crystal; space group; theory; site moments without the 4f moments of Ho (Ce) [μB]
HoCeH2I4; P-6m2, No. 187; r2SCAN+rVV10; 0.93